{"formula": "nickel monosilicide (NiSi)", "sg": "Pnma, no. 62", "case": "Ga_Si–O_Ni pair with O off-center, MnP-type lattice, 96-site simulation cell, pair at r = 2.03 Å, nominal site separation 2.31 Å, coordination shells share no host atoms, 2 Si around O", "xc": "r2SCAN", "remark": "not checked against measurements; may include binding to the vacancy beside O", "binding energy of the complex (positive if association is favoured) [eV]": 0.163}
{"formula": "zinc-blende ZnSe", "sg": "F-43m", "case": "As on Se's site, net spin 1 μB at charge 0 and 0 μB at charge -1", "xc": "HSE06", "mass-weighted displacement ΔQ between charge states 0 and -1 [amu^½ Å]": 2.89, "largest atom displacement on changing charge state, 0/-1 [Å]": 0.18}
{"formula": "clean Ag(111)", "case": "ordered monolayer of the phosphonic acid C6H7O3P (R-PO(OH)2 → RPO3* + H2, R = phenyl)", "xc": "optB88-vdW on rev-vdW-DF2 geometries", "remark": "this kind of calculation missed its lab check", "most favourable monolayer density in terms of energy per molecule (of 3.47, 3.97 and 4.63) [molecules/nm²]": 3.47}
{"formula": "α-Al2O3", "sg": "R-3c", "case": "Ca on Al's site next to Ga on Al's site, charge -1", "xc": "r2SCAN", "Al Bader charge (mean of 2 atoms, 3.6 Å from defect centre) [e]": 2.52, "Bader partial charge q on one oxygen atom lying 4.9 Å from the defect center [e]": -1.68}
{"formula": "CuCl2(s)", "sg": "C2/m", "case": "etch reaction CuCl2(s) + 2 CF3COOH(g) → Cu(CF3COO)2(g) + 2 HCl(g)", "xc": "r2SCAN+rVV10", "energy change of the overall reaction per etched atom [eV]": 2.19}
{"formula": "alpha-quartz silica", "sg": "P3221, no. 154", "case": "substitutional silver on the silicon site (Ag(Si)), charge +1, spin 1, about C1 symmetry, nucleus: O with 2 Si at 1.60 to 1.62 Å, 2.54 Å from the atom with the most spin", "xc": "r2SCAN on HSE06 geometries", "remark": "a lower, rearranged state exists; may be spin-contaminated; in a test radical the isotropic part was over 25% off the all-electron value", "a_iso(¹⁷O) [MHz]": -3.77, "uniaxial hyperfine constant b of the oxygen-17 nucleus (A∥ = a + 2b) [MHz]": -8.72}
{"formula": "gaseous Ti(NH2)3(NMe2)", "case": "name: triamido(dimethylamido)titanium", "xc": "binary-encounter-Bethe (BEB) theory on G0W0 levels//ωB97X-D3(BJ)", "remark": "not checked against measurements", "total ionization cross section at an incident electron energy of 10 eV [Å²]": 0.597, "total ionization cross section at an incident electron energy of 12 eV [Å²]": 1.81, "total ionization cross section at an incident electron energy of 15 eV [Å²]": 4.25, "total ionization cross section at an incident electron energy of 20 eV [Å²]": 9.05, "total ionization cross section at an incident electron energy of 30 eV [Å²]": 15.6, "total ionization cross section at an incident electron energy of 50 eV [Å²]": 21.0}
{"formula": "amorphous oxide of Ga and Zn in the atomic ratio 5:1", "case": "Ga atom (neighbours O at 1.84, 1.84 and 1.87 Å; H at 1.55 Å; nearest metal Ga at 2.78 Å; 1.55 Å from the defect) at an O vacancy holding two H (charge 0; as two H on metals; the missing O was bonded to 3 Ga; nearest metals Ga at 1.7 Å, Ga at 1.9 Å, Ga at 2.3 Å, Ga at 3.3 Å and Ga at 3.4 Å)", "xc": "LAK ΔSCF on r2SCAN geometries", "remark": "not checked against measurements; a learned potential made the glass", "ΔBE(Ga 2p) relative to the Ga mean in the defect-free film [eV]": -0.13}
{"formula": "amorphous In-Ga-Zn oxide (In:Ga:Zn = 3:1:1)", "case": "O atom (bonded to 2 In, 1 Ga and 1 Zn; 3.47 Å from the defect) at an O vacancy holding two H (charge +2; as one H on metal and a hydroxyl; the missing O was bonded to 4 In; nearest metals In at 2.1 Å, In at 2.5 Å, In at 2.6 Å, In at 3.1 Å and In at 3.7 Å)", "xc": "LAK on r2SCAN geometries", "remark": "such values missed their lab check; a learned potential made the glass", "C_Q(¹⁷O) [MHz]": 2.27}
{"formula": "the reaction Ta(Cp)* → Ta* + (Cp)* on Si-terminated TaSi2(10-12) precovered with 15.7 Si per nm²", "case": "1.53 nm² cell", "xc": "r2SCAN+rVV10//rev-vdW-DF2", "remark": "the same calculation in rev-vdW-DF2 missed its lab check on clean surfaces' barriers; the surface itself rearranges; the layer has a lower arrangement that the search missed; the layer is metastable; DFT didn't follow the whole path", "E_a from the adsorbed reactant [eV]": 3.63}
{"formula": "iridium (Ir)", "sg": "Fm-3m, no. 225", "case": "Al impurity on the (111) surface, referenced to aluminum replacing a surface-layer iridium atom in the middle of the terrace, one solute per 8.1 Å of step, on unreconstructed vicinal (332) with terraces of width 12.5 Å and close-packed B steps exposing triangular microfacets", "xc": "r2SCAN+rVV10 on rescaled PBEsol geometries", "remark": "not checked against measurements", "site energy of the solute embedded in the step edge in place of one iridium atom [eV]": -0.49, "E_site (solute replacing top-layer Ir at the step foot) [eV]": 0.42, "site energy E_site as an adatom attached to the step edge (bulk reference for the extra host Ir atom) [eV]": 0.00, "E_site (solute adatom on the terrace, μ_Ir = E_bulk per atom) [eV]": 0.86}
{"formula": "amorphous In2O3", "case": "O atom (neighbours In at 2.09 Å (which has 6 O), In at 2.12 Å (6 O), In at 2.19 Å (5 O); 3.82 Å from the defect) at interstitial H (charge -1; as H on metal; nearest metals In at 1.9 Å, In at 2.1 Å, In at 2.9 Å, In at 3.3 Å and In at 3.4 Å)", "xc": "HSE06 on r2SCAN geometries", "remark": "such values missed their lab check; a learned potential made the glass; usually not the lowest form at this charge", "C_Q(¹⁷O) [MHz]": 4.25, "η_Q": 0.58}